With DFT (r2SCAN), we obtain for tetragonal AlBr4Cl4Pa (I-4, No. 82) a ΔH_f of -1.72 eV atom⁻¹.
Calculations on Hg2Zr12N11 (P-3m1) with DFT (r2SCAN) yield a ΔH_f of -1.73 eV atom⁻¹.
With DFT (r2SCAN), we obtain for Na3BiO3 (I-43m) a ΔH_f of -1.56 eV atom⁻¹.
With r2SCAN+rVV10, we obtain for tetragonal CdCu2Ga6Ti3 (P4/mmm, No. 123) a ΔH_f of -0.36 eV atom⁻¹.
Calculations on Mg4FeRh6P6 (Im-3m) with DFT (r2SCAN) yield a ΔH_f of -0.76 eV atom⁻¹.
Calculations on rhombohedral PtRu (R-3m, No. 166) with DFT (r2SCAN) yield a ΔH_f of -0.01 eV atom⁻¹.
With r2SCAN+rVV10, we obtain for orthorhombic Cs3O5Ta (Pnma, No. 62) a ΔH_f of -2.18 eV atom⁻¹.
Calculations on monoclinic Al4C3NSm (Cm, No. 8) with DFT (r2SCAN) yield a ΔH_f of -0.60 eV atom⁻¹.
With DFT (r2SCAN), we obtain for AuTh2Nb3O12 (C2/c) a ΔH_f of -3.00 eV atom⁻¹.
Calculations on hexagonal Ag3F (P63/mcm, No. 193) with r2SCAN+D3 yield a ΔH_f of -0.51 eV atom⁻¹.
With optB86b-vdW, we obtain for SiPN (Pnma) a ΔH_f of -0.60 eV atom⁻¹.
Calculations on monoclinic GaO48Si22V (C2, No. 5) with DFT (r2SCAN) yield a ΔH_f of -2.94 eV atom⁻¹.
Calculations on tetragonal OsSc2 (I4/mmm, No. 139) with DFT (r2SCAN) yield a ΔH_f of -0.44 eV atom⁻¹.
Calculations on sulvanite Cu3NbS4 (P-43m) with r2SCAN+rVV10 yield a ΔH_f of -0.69 eV atom⁻¹.
Calculations on Ga7Ti8IrO28 (P1) with hybrid DFT (HSE06) yield a ΔH_f of -2.46 eV atom⁻¹.
With DFT (r2SCAN), we obtain for orthorhombic CoGe2Pr (Cmcm, No. 63) a ΔH_f of -0.63 eV atom⁻¹.
Calculations on hexagonal As2Au2CaNa (P-6m2, No. 187) with DFT (r2SCAN) yield a ΔH_f of -0.68 eV atom⁻¹.
Calculations on monoclinic Ga5NO6 (C2/m, No. 12) with r2SCAN+rVV10 yield a ΔH_f of -1.87 eV atom⁻¹.
Calculations on rhombohedral Cs5In27Na6Sc36Te74 (R3, No. 146) with r2SCAN+rVV10 yield a ΔH_f of -1.08 eV atom⁻¹.
With r2SCAN+rVV10, we obtain for Na2SO4 (P6222) a ΔH_f of -1.97 eV atom⁻¹. Experiment gives Na2SO4 (Fddd) a formation enthalpy of -1384.5 kJ/mol (298 K).
With DFT (r2SCAN), we obtain for monoclinic CaNdO8Sc4 (P21/c, No. 14) a ΔH_f of -3.63 eV atom⁻¹.
With DFT (r2SCAN), we obtain for orthorhombic lanthanum gallate a ΔH_f of -2.97 eV atom⁻¹.
Calculations on monoclinic sodium dimolybdate (C2/m, No. 12) with DFT (PBEsol) yield a ΔH_f of -2.05 eV atom⁻¹. Measurements on Na2Mo2O7 (Cmce) find a formation enthalpy of -2245.1 kJ/mol (298 K).
Calculations on Ca6Mn5TiO18 (P21/c) with r2SCAN+U yield a ΔH_f of -2.70 eV atom⁻¹.